First-principles data

1. ScHfN (P3m1), (11-20) surface, 8.0 Å film: rMS-RPBEl DOS within ~0.2 eV of EF 0.793 states/eV per atom
2. TiZr4C5 (I4/mmm, tetragonal), (110) facet, 9.2 Å film: r2SCAN+SOC DOS within ~0.2 eV of EF 0.133 states/eV per atom
3. MgTaRh2 (P4/mmm): r2SCAN DOS within ~0.2 eV of EF 0.707 states/eV per atom, mean Fermi velocity ⟨vF⟩ 4.071 10⁵ m/s
4. Ru2NbZr (Fm-3m, cubic), (110) facet, 4.5 Å film: vdW-DF-C09 DOS within ~0.2 eV of EF 0.870 states/eV per atom
5. Ga2La5 (Ibam, orthorhombic), (100) facet, 7.9 Å film: r2SCAN DOS within ~0.2 eV of EF 1.411 states/eV per atom
6. Rh5Ti4Mg (P4/mmm, tetragonal), (110) facet, 8.8 Å film: r2SCAN DOS within ~0.2 eV of EF 0.514 states/eV per atom
7. AuIn8 (I4/mmm), (110) surface, 13.9 Å film: HISS DOS within ~0.2 eV of EF 0.352 states/eV per atom
8. Al4PtCa (Cmcm, orthorhombic), (110) facet, 8.1 Å film: vdW-DF-cx DOS within ~0.2 eV of EF 0.446 states/eV per atom